crystal & space group & case & theory & remark & result \\
\hline
4-layer WS$_{2}$ with AbA CaC AbA BaB stacking & - & stacking listed bottom to top, anions in uppercase & DFT-LDA & not checked against measurements & calculated VBM–CBM gap 1.00 eV \\
bixbyite indium oxide & - & O vacancy defect, charge +1, spin 1/2, about C1 symmetry, nucleus: In with 6 O at 2.13 to 2.22 Å, 6.74 Å from the atom with the most spin & HSE & probably depends on the cell's size; the isotropic part lacks core polarization & isotropic part of the ¹¹⁵In hyperfine interaction 168 MHz; axial hyperfine parameter b for indium-115 (with A∥ = a + 2b) 1.85 MHz \\
amorphous In-Ga mixed oxide with a molar In-to-Ga ratio of 1:5 & - & In atom (bonded to 5 O; 2.83 Å from the defect) at interstitial H (charge -1; as H on metal; nearest metals Ga at 1.7 Å, In at 2.3 Å, Ga at 2.5 Å, In at 2.8 Å and In at 3.1 Å) & r²SCAN & not checked against measurements; a learned potential made the glass; usually not the lowest form at this charge; without the cell's charged background, about 0.2 eV higher per unit of positive charge; with the core hole its sign may differ & initial-state In 1s binding energy relative to the average for indium in the defect-free film -0.32 eV; ΔE$_{B}$(In 1s, initial state) with respect to the same site in the defect-free cell -0.05 eV \\
amorphous Si3N4 with 4.3 NH2 and 4.3 NH per nm² & - & reaction N-H* + SiH(NMe2)3 → N-SiH(NMe2)2* + HNMe2 (SiH(NMe2)3 = tris(dimethylamino)silane), 1.16 nm² cell, gas at 10 Pa & transition-state theory on ωB97M-V//r2SCAN+rVV10 & r2SCAN+rVV10 missed its lab check on sticking probabilities; its edge-sharing tetrahedra may be unusually reactive; one patch of a glass that a learned potential made; the slab has a lower form & log10 of the reverse rate constant in s⁻¹ at 250 °C -2.3; log10 γ (γ = reaction probability per collision) at 250 °C -11.7 \\
4H-SiC & P63mc & Pd on Si's site, 4H polytype, hexagonal (h) Si site, charge -1, 3 unpaired electrons & GGA-PBEsol & its small supercell probably lowers the symmetry; from a small supercell, whose images affect the defect strongly & interatomic separation r(Pd-C) for the 3 C atoms closest to Pd 2.06 Å; Pd–C bond-stretching stiffness for each of the 3 C atoms closest to Pd 8.1 eV/Å²; separation between palladium and its 4th closest neighboring carbon atom 2.08 Å; spring constant along the line from palladium to the 4th closest carbon atom 7.7 eV/Å² \\
diamond cubic silicon & - & substitutional C dopant adjacent to a substitutional As dopant, charge -1, C3v symmetry, local vibrational mode: the only one, 2-fold degenerate & r²SCAN & - & KE(defect C)/KE(mode) 0.81; squared amplitude of the normalised mass-weighted eigenvector on a Si atom 1.86 Å from the defect C, larger of 2 such values 0.07; fraction of the mode's kinetic energy on a Si atom 1.86 Å from the defect's C atom (smaller fraction of 2 such atoms) 0.07; fractional contribution to the mode kinetic energy from a Si neighbour 1.88 Å away from the C of the defect 0.06 \\
cubic lutetium dihydride & - & r2SCAN-relaxed structure & r2SCAN with spin–orbit coupling & - & average Fermi velocity 7.86 ×10⁵ m/s \\
copper & Fm$\bar{3}$m, no. 225 & interstitial helium atom at the 1/2⟨110⟩ edge dislocation, dislocation with b = 1/2⟨110⟩ lying along ⟨112⟩ in the (111) slip plane, defect–image distance 8.7 Å along the line & GGA-PBEsol & the same calculation in r2SCAN missed its lab check & dislocation binding energy E$_{b}$ (E$_{b}$ > 0 means attraction) 0.91 eV \\